{"compound": "bilayer of WSiGeN4 (N-Si-N-W-N-Ge-N from the bottom) on WSi2N4 midway between AbBcBbA BcCaCcB and AbBcBbA CaAbAaC stacking", "system": "registry given bottom first, anions in caps, strained to a shared lattice constant a", "method": "rev-vdW-DF2", "remark": "not checked against measurements", "ΔE relative to AbBcBbA BcCaCcB stacking [meV per unit cell]": 12.42, "vdW gap d_vdW (atomic plane to atomic plane) [angstrom]": 3.085, "potential step (top vacuum minus bottom vacuum) [mV]": -545.0}